{"compound": "amorphous In-Ga-Zn oxide (In:Ga:Zn = 1:3:2)", "system": "In atom (bonded to 4 O and 1 H; to 5 O without the defect; 1.99 Å from the defect) at an O vacancy holding one H (charge +1; as H on metal; the missing O was bonded to 2 In, 1 Ga and 1 Zn; nearest metals In at 2.1 Å, In at 2.2 Å, Ga at 2.2 Å, Zn at 2.6 Å and Zn at 3.6 Å)", "method": "DFT (r2SCAN)", "remark": "not checked against measurements; a learned potential made the glass; without the cell's charged background, about 0.2 eV higher per unit of positive charge; with the core hole its sign may differ", "initial-state In 1s binding-energy shift (relative to its element's mean in the defect-free film) [eV]": 0.39, "initial-state In 1s binding-energy shift (relative to the same atom without the defect) [eV]": 0.50}
{"compound": "ruthenium", "space_group": "P6₃/mmc", "system": "step along [1-210] (that of faces tilted towards (10-10)) on the (10-11) surface, unreconstructed, terrace ending in a close pair of planes, one layer high, from the vicinal (40-43) surface with terraces 18.2 Å wide, lowest-energy edge termination in PBEsol, whose least coordinated atom is Ru with 8 neighbours, for the Ru atom with 10 neighbours within 3.15 Å", "method": "DFT-PBEsol", "outward displacement from the bulk site (normal to the vicinal surface) [Å]": 0.00, "mean change in its bond lengths from the bulk [%]": -0.5, "centre of its occupied d states (relative to the Fermi level) [eV]": -2.97}
{"compound": "β-gallium oxide", "system": "Mg_Ga center, charge 0, spin 1/2, on the Ga site with 6 O at a mean 2.00 Å, about C1 symmetry, nucleus: Ga with 6 O at 1.93 to 2.09 Å, 2.09 Å from the atom with the most spin", "method": "r2SCAN on HSE06 geometries", "remark": "the isotropic part lacks core polarization; in a test radical the isotropic part was over 25% off the all-electron value", "isotropic ⁶⁹Ga hyperfine coupling a [MHz]": -41.6, "axial ⁶⁹Ga hyperfine coupling b (A∥ = a + 2b) [MHz]": 0.53}
{"compound": "P63mc phase of GaN incorporating 1.2×10²¹ Se atoms per cm³ in place of 2.78% of its N atoms", "system": "periodic array of neutral dopants, at the undoped r2SCAN lattice, no spin-orbit coupling", "method": "TASK on r2SCAN geometries", "remark": "the same calculation in HSE06 missed its lab check", "rise of the absorption edge (undoped host with as many electrons in rigid bands) [eV]": 1.516, "optical effective mass (undoped host with as many electrons in rigid bands) [m_e]": 0.445, "unscreened plasma energy (undoped host with as many electrons in rigid bands) [eV]": 1.95}
{"compound": "diamond (carbon)", "system": "La_C center, charge -1, no free-carrier scattering, 1e20 defects/cm³", "method": "PBEsol (partly with r2SCAN force constants) + T-matrix and Boltzmann transport", "remark": "the same calculation in r2SCAN missed its lab check on dopants that give free carriers; from a small supercell, whose images affect the defect strongly", "mean phonon-defect scattering rate from the force-constant change alone (4 THz) [ns⁻¹]": 2.7, "mean phonon-defect scattering rate from the force-constant change alone (6 THz) [ns⁻¹]": 20, "mean phonon-defect scattering rate from the force-constant change alone (8 THz) [ns⁻¹]": 140, "mean phonon-defect scattering rate from the force-constant change alone (12 THz) [ns⁻¹]": 280, "mean phonon-defect scattering rate from the force-constant change alone (16 THz) [ns⁻¹]": 170, "mean phonon-defect scattering rate from the force-constant change alone (24 THz) [ns⁻¹]": 150}
{"compound": "cod adlayer on Cu(111)", "system": "0.9 nm² cell, cod: 1,5-cyclooctadiene", "method": "RPBE//rev-vdW-DF2", "remark": "not checked against measurements; at best metastable in rev-vdW-DF2; a forced packing, past saturation", "mean adsorption energy per adsorbate (negative if bound) (4.4 per nm²) [eV]": 3.99}
{"compound": "amorphous SiO2 with 4.1 OH per nm²", "system": "reaction O-H* + AlCl3 → O-AlCl2* + HCl at a full inhibitor layer of (dimethylamino)trimethylsilane (bound by SiMe3(NMe2) + H* → SiC3H9* + C2H7N; 2.8 per nm²), 1.45 nm² cell, gas at 10 Pa", "method": "transition-state theory on ωB97M-V//r2SCAN+rVV10", "remark": "not checked against measurements; one patch of a glass that a learned potential made; the slab has a lower form; with estimated vibrations", "log10 of the rate constant of the reaction from the adsorbed state in s⁻¹ (250 °C)": 1.7}
{"compound": "addition channel of the gas-phase VOCl₃ + BH₃ reaction leading to VH(BH₂O)Cl₃", "method": "CCSD(T)//ωB97X-D3(BJ)", "remark": "not checked against measurements; one step's saddle wasn't found in DFT; its basis overbinds saddles with such heavy atoms, so the barrier is probably too low", "transition-state enthalpy at 298 K (relative to the separated reactants, singlet path, step 2 of 2) [kJ/mol]": 5.0}
{"compound": "4H-SiC", "space_group": "P63mc", "system": "B on Si's site, 4H polytype, hexagonal (h) Si site, charge -1, no free-carrier scattering, 1e20 defects/cm³, averaged over directions", "method": "r2SCAN + T-matrix and Boltzmann transport", "remark": "this method missed its lab check on dopants that give free carriers", "lattice thermal conductivity at 300 K (with only the defect's mass change) [W/(m K)]": 371}
{"compound": "Li2RhGa", "space_group": "F-43m", "method": "RPBE", "remark": "not checked against measurements", "product ρλ of resistivity and mean free path (constant mean free path) [×10⁻¹⁶ Ω m²]": 9.99}
{"compound": "Ta₄N₃", "space_group": "I4/mmm", "system": "Ni_N center, an ordered alloy, the lowest of the inequivalent sites, rich limits set by the pure elements or spontaneous vacancies, ignoring other compounds", "method": "DFT (r2SCAN)", "remark": "not checked against measurements", "solution energy (Ta-rich, Ni from bulk Ni) [eV]": 2.83, "solution energy (N-rich, Ni from bulk Ni) [eV]": 3.20}
{"compound": "Si-substituted Al₀.₇₅Sc₀.₂₅N in the zinc blende structure, 6.25% of cation sites, charge-balanced by empty cation sites (2.08% of cation sites)", "system": "stress-free, one quasi-random Al32Sc12Si3N48 cell", "method": "DFT (LDA)", "remark": "not checked against measurements", "energy relative to the wurtzite phase [meV per formula unit]": 89.9}